At the DFT-HSE06 level, the Nb_Ba defect in rhombohedral Ba2BiTaO6 (on 1 of 6 sublattice sites) shows an average distance from the dopant site to its 3 nearest neighbors of 2.007 Å and a volume change per atom of 4.948 %.
At the DFT-r2SCAN level, the F_i^0 defect in ordered Ba0.8Sr0.2Te (R-3m, #166) (vs. pure elements, 30 atoms/cell) shows a defect formation enthalpy ΔH_f of -2.9 eV.
At the MACE-MPA-0 (machine-learned potential) level, Sc2O3 (scandium oxide) (R-3c, #167) shows a ΔE_f of -3.7 eV/atom. When Sc2O3 (C-type, Ia-3) is measured, the formation enthalpy is -1906 kJ/mol.
At the DFT-r2SCAN level, the Ag_Pd defect (5-fold site) in Sr3Pd4Sn7 (P-1, #2) (on 1 of 8 sublattice sites) shows a cell length a of 4.611 Å, a b-axis lattice constant of 8.977 Å, a cell parameter along the c axis of 9.190 Å, an average distance from the dopant site to its 5 nearest neighbors of 2.844 Å and a volume change per atom of 0.969 %.